DFT results

Within DFT-HSE06, BiRuO4 (space group Pc) is found to have a calculated band gap of 1.29 eV. Within DFT-HSE06, LiO4PbSc (space group Imma, #74) is found to have a calculated band gap of 2.58 eV. Within DFT-r2SCAN, Ca2LaSc (space group P4mm) is found to have a calculated band gap of 0.00 eV. Ag2Cu2O6Te (space group C2/m, #12) was studied in DFT-HSE06, where its calculated band gap equals 2.29 eV. F5NbOTl2 (space group I4mm, #107) was studied in r2SCAN+rVV10, where its calculated band gap equals 3.88 eV. Cl2F4MoRb2 (space group C2/m, #12) was studied in r2SCAN+U, where its calculated band gap equals 2.28 eV. Within DFT-HSE06, BaSiAs2 (space group C2/c) is found to have a calculated band gap of 1.23 eV. Within DFT-HSE06, Ac2PaRb2Se6 (space group C2/m, #12) is found to have a calculated band gap of 2.38 eV. Within DFT-HSE06, Fr2SeF6 (space group P-3m1) is found to have a calculated band gap of 5.51 eV. Te3Ti (space group P21/m, #11) was studied in DFT-HSE06, where its calculated band gap equals 0.00 eV. Bi2Cs2Se6U (space group C2/m, #12) was studied in r2SCAN+rVV10, where its calculated band gap equals 1.05 eV. Li6O6RbTa (space group R-3m, #166) was studied in DFT-HSE06, where its calculated band gap equals 6.12 eV. Within DFT-r2SCAN, OZr2 (space group P312, #149) is found to have a calculated band gap of 0.00 eV. Within DFT-HSE06, Co9La2Sc (space group R-3m, #166) is found to have a calculated band gap of 0.00 eV. Within DFT-HSE06, C20H22Br2I2N8O4S2 (space group P-1, #2) is found to have a calculated band gap of 3.16 eV. CaHf2TeO8 (space group Cmmm) was studied in DFT-HSE06, where its calculated band gap equals 4.07 eV. Within DFT-r2SCAN, F6GeIn2 (space group Fm-3m, #225) is found to have a calculated band gap of 3.88 eV. Within r2SCAN+rVV10, BiCl6InMg (space group P-31c, #163) is found to have a calculated band gap of 3.08 eV. Within DFT-r2SCAN, LaNi9Si3 (space group C2/m) is found to have a calculated band gap of 0.00 eV. Within DFT-r2SCAN, IrLa3Zn (space group Fmmm, #69) is found to have a calculated band gap of 0.00 eV. Cs2H4O20P6U3 (space group C2/m, #12) was studied in r2SCAN+U, where its calculated band gap equals 1.92 eV. Within DFT-HSE06, parahilgardite (Ca2B5O9Cl·H2O) is found to have a calculated band gap of 7.06 eV. CHfLiO7P (space group Pmn21, #31) was studied in DFT-HSE06, where its calculated band gap equals 7.04 eV. Cu5Zn4Te3O18 (space group C2/c) was studied in DFT-HSE06, where its calculated band gap equals 2.78 eV.